DFT results

r2SCAN meta-GGA run on Sr2IrGe2 (C2/m) finished: volume-normalized absorption cross section of a small nanosphere in water (400–700 nm) = 20 μm²/μm³, volume-normalized absorption cross section of a small nanosphere in water (700–1350 nm) = 7.7 μm²/μm³
r2SCAN meta-GGA run on Sc₂NiAg intermetallic (P4/mmm) finished: volume-normalized absorption cross section of a small nanosphere in water (400–700 nm) = 21 μm²/μm³, volume-normalized absorption cross section of a small nanosphere in water (700–1350 nm) = 11 μm²/μm³
r2SCAN meta-GGA run on Mg5Rh6In (Immm) finished: volume-normalized absorption cross section of a small nanosphere in water (400–700 nm) = 23 μm²/μm³, volume-normalized absorption cross section of a small nanosphere in water (700–1350 nm) = 7.0 μm²/μm³
r2SCAN meta-GGA run on CaCu2Zn2 (I4/mmm) finished: volume-normalized absorption cross section of a small nanosphere in water (400–700 nm) = 23 μm²/μm³, volume-normalized absorption cross section of a small nanosphere in water (700–1350 nm) = 2.1 μm²/μm³
r2SCAN meta-GGA run on Mg₂AgZn intermetallic (P4/mmm) finished: volume-normalized absorption cross section of a small nanosphere in water (400–700 nm) = 8.4 μm²/μm³, volume-normalized absorption cross section of a small nanosphere in water (700–1350 nm) = 1.9 μm²/μm³
r2SCAN meta-GGA run on strontium nickel phosphide SrNi₂P₄ (Fddd) finished: volume-normalized absorption cross section of a small nanosphere in water (400–700 nm) = 14 μm²/μm³, volume-normalized absorption cross section of a small nanosphere in water (700–1350 nm) = 7.9 μm²/μm³
r2SCAN meta-GGA run on In₃Ga₈Sn intermetallic (P3m1) finished: volume-normalized absorption cross section of a small nanosphere in water (400–700 nm) = 2.2 μm²/μm³, volume-normalized absorption cross section of a small nanosphere in water (700–1350 nm) = 0.62 μm²/μm³
r2SCAN meta-GGA run on titanium cobalt boride TiCoB (P6̄2m) finished: volume-normalized absorption cross section of a small nanosphere in water (400–700 nm) = 9.5 μm²/μm³, volume-normalized absorption cross section of a small nanosphere in water (700–1350 nm) = 4.0 μm²/μm³